Simulation summary

According to GGA-PBEsol, CuAl7 in Fmmm has an intrinsic resistivity at 300 K of 5 μΩ-cm.
At the r²SCAN level, the Pt-Al compound PtAl7 in #12 shows an intrinsic resistivity at 300 K of 10 μΩ-cm.
At the GGA-PBEsol level, ordered ZrCuGe0.5Si0.5Sb in #115 (in the unit cell of Zr2Cu2GeSiAs2) shows an intrinsic resistivity at 300 K of 21 μΩ-cm.
According to r²SCAN, LaPdP (lanthanum palladium phosphide) in #187 (remark: doubtful) has an intrinsic resistivity at 300 K of 73 μΩ-cm.
At the GGA-PBEsol level, Ba2CuZnGe2 (barium copper zinc germanide) in #187 shows an intrinsic resistivity at 300 K of 43 μΩ-cm.
According to r²SCAN, Zr2InAl in I-4m2 has an intrinsic resistivity at 300 K of 40 μΩ-cm.
At the GGA-PBEsol level, the Mo-Pt-Ag compound Mo2PtAg in #25 shows an intrinsic resistivity at 300 K of 22 μΩ-cm.
At the r²SCAN level, the Y-Au-Mg compound YAu2Mg2 in #139 (in the unit cell of YAu2Al2) shows an intrinsic resistivity at 300 K of 17 μΩ-cm.
At the r²SCAN level, CaNiGe in P4/nmm shows an intrinsic resistivity at 300 K of 36 μΩ-cm.
At the GGA-PBEsol level, ordered La2Si0.5Ge0.5S in #119 (remark: doubtful) shows an intrinsic resistivity at 300 K of 87 μΩ-cm.
According to r²SCAN, YLaSi2 (yttrium lanthanum silicide) in #26 has an intrinsic resistivity at 300 K of 48 μΩ-cm.
At the GGA-PBEsol level, the La-Al compound LaAl3 in #59 shows an intrinsic resistivity at 300 K of 32 μΩ-cm.
At the GGA-PBEsol level, the Sc-Rh-Ga compound ScRhGa5 in #123 shows an intrinsic resistivity at 300 K of 17 μΩ-cm.
At the r²SCAN level, the Ti-Ni-Cu-Zn compound TiNiCuZn in #216 shows an intrinsic resistivity at 300 K of 45 μΩ-cm.
At the GGA-PBEsol level, Sc2P (scandium phosphide) in #129 shows an intrinsic resistivity at 300 K of 37 μΩ-cm.
At the r²SCAN level, the Sr-Au-Cd compound SrAu2Cd in #166 (in the unit cell of SrAu2In) shows an intrinsic resistivity at 300 K of 13 μΩ-cm.
According to r²SCAN, Sc3Rh2Ag in P4/mmm has an intrinsic resistivity at 300 K of 13 μΩ-cm.
According to GGA-PBEsol, the Zr-V-Al compound ZrVAl2 in #139 (in the unit cell of TiVAl2) has an intrinsic resistivity at 300 K of 21 μΩ-cm.
At the r²SCAN level, Ru4RhAl5 in P4/mmm shows an intrinsic resistivity at 300 K of 9 μΩ-cm.
At the GGA-PBEsol level, Sc2S (scandium sulfide) in #129 shows an intrinsic resistivity at 300 K of 64 μΩ-cm.
According to GGA-PBEsol, TiNbSnC (titanium niobium tin carbide) in #187 has an intrinsic resistivity at 300 K of 26 μΩ-cm.
At the r²SCAN level, Hf2Zr2N3 (hafnium zirconium nitride) in #139 (in the unit cell of Hf2Nb2N3) shows an intrinsic resistivity at 300 K of 37 μΩ-cm.
At the GGA-PBEsol level, In3TePS in #156 shows an intrinsic resistivity at 300 K of 20 μΩ-cm.
According to GGA-PBEsol, the Nb-Rh-Cu compound NbRh2Cu in #123 (in the unit cell of ZrRh2Cu) has an intrinsic resistivity at 300 K of 14 μΩ-cm.
According to r²SCAN, NiAs-type TiAs in P63/mmc (+3% shear strain between [11-20] and [1-100]) has an intrinsic resistivity at 300 K of 35 μΩ-cm.
According to GGA-PBEsol, In2GaTe2Se in #164 ((11-20)-plane biaxial strain: +3%) has an intrinsic resistivity at 300 K of 35 μΩ-cm.
At the GGA-PBEsol level, Hf3TaCN3 in #123 shows an intrinsic resistivity at 300 K of 15 μΩ-cm.
According to r²SCAN, hexagonal MoP has an intrinsic resistivity at 300 K of 11 μΩ-cm.
At the r²SCAN level, ScZrSnC (scandium zirconium tin carbide) in #164 (remark: doubtful: the k-mesh, or the interpolation on it, may be too coarse) shows an intrinsic resistivity at 300 K of 35 μΩ-cm.
At the GGA-PBEsol level, Y2Sc2CSb2 in #139 shows an intrinsic resistivity at 300 K of 70 μΩ-cm.
According to r²SCAN, Y2PdCdAl4 in Amm2 has an intrinsic resistivity at 300 K of 38 μΩ-cm.
At the GGA-PBEsol level, Zr2PdGa in P4/mmm shows an intrinsic resistivity at 300 K of 25 μΩ-cm.